When ZrSeTe (C2/m) (-0.8% uniaxial strain along [010]) is calculated with r2SCAN+D3(BJ), the lattice constant a is 14.52 Å, the lattice constant b is 3.860 Å, the lattice constant c is 6.738 Å, the density is 5.820 g/cm³, the mean distance to the nearest neighbour is 2.752 Å and the shortest distance from Zr to its first shell of neighbours is 2.672 Å.

When Al6BAs7 (R3m, #160) is calculated with r²SCAN, the lattice constant a is 3.935 Å, the lattice constant c is 67.78 Å, the density is 3.820 g/cm³ and the mean distance to the nearest neighbour is 2.374 Å.